Zr6Ti12O [R-3m, No. 166], (11-20) slab, film 9.0 angstroms in thickness / HSE / computed band gap: 0.00 eV
CsPbI3 [Cmcm, No. 63] / PET-OMAD-S (machine-learned potential) / shear modulus (Hill average): 5.62 GPa / Young's modulus (Hill average): 14.78 GPa / Poisson's ratio (Hill average): 0.315 / longitudinal speed of sound in a polycrystal: 1.957 km/s / transverse speed of sound in a polycrystal: 1.017 km/s / elastic Debye temperature: 95.95 K
YSc3In2N6 [P3m1, No. 156], neutral fluorine interstitial, pure-element reservoirs, 48-atom supercell / r2SCAN+D3(BJ) / formation energy: 0.09 eV
La2PtGa [P21/m, No. 11], (010) slab, film 13.0 angstroms in thickness / SG4 / density of states within about 0.2 eV of the Fermi level: 1.067 states/eV per atom
ordered GaP0.875As0.125 [Fmm2, No. 42] / r²SCAN / computed widest gap near the Fermi level: 1.808 eV / computed gap between filled and empty levels: 1.808 eV
AuTlS2 [P4/mbm, No. 127], (100) slab, film 11.1 angstroms in thickness / HSE / computed smallest direct gap: 1.388 eV
BaMg2 [P63/mmc, No. 194], (10-10) slab, film 5.7 angstroms in thickness / GGA-PBEsol / density of states within about 0.2 eV of the Fermi level: 1.082 states/eV per atom
Ga2STe2 [Imm2, No. 44], (100) slab, film 10.3 angstroms in thickness / r²SCAN / surface energy: 0.35 J/m²
PdNiP [P4/nmm, No. 129], (100) slab, film 7.1 angstroms in thickness / GGA-PBEsol / density of states within about 0.2 eV of the Fermi level: 0.518 states/eV per atom
IrRh [Pmmn], neutral Ir-on-Rh antisite, 32-atom cell / r²SCAN / density of states within about 0.4 eV of the Fermi level: 1.045 states/eV per atom
Ba3Sr3Ca [P63/m], (0001) surface, 3.4 Å film / GGA-PBEsol / work function: 2.54 eV
modified-fluorite RuO2, ruthenium-site silicon, sublattice concentration 1/8 / GGA-PBEsol / density of states within about 0.4 eV of the Fermi level: 0.573 states/eV per atom